Computed values

Within r2SCAN with a full core hole, an O atom (neighbours Zn at 1.90 Å (which has 3 O), Zn at 2.00 Å (4 O), In at 2.17 Å (5 O); 2.03 Å from the defect) at an O vacancy (charge +2; the missing O was bonded to 1 In and 3 Zn; nearest metals Zn at 2.2 Å, In at 2.2 Å, Zn at 2.4 Å, Zn at 2.5 Å and Zn at 3.3 Å) in amorphous InGaZnO4 (a-InGaZnO4) (broadened by 1 eV, energy scale aligned to the experimental peak of ZnO) (remark: such values missed their lab check; a learned potential made the glass) is found to have an O K-edge XANES onset energy at σ = 0.25 Mb of 531.65 eV, an intensity-weighted mean energy of the O K-edge absorption (528–548 eV) of 537.97 eV, a photon energy of the 1st of 3 absorption maxima at the oxygen K edge of 533.5 eV, an O K-edge NEXAFS peak energy (2nd peak out of 3) of 537.6 eV and an oxygen K-edge NEXAFS peak position (3rd peak out of 3) of 542.3 eV.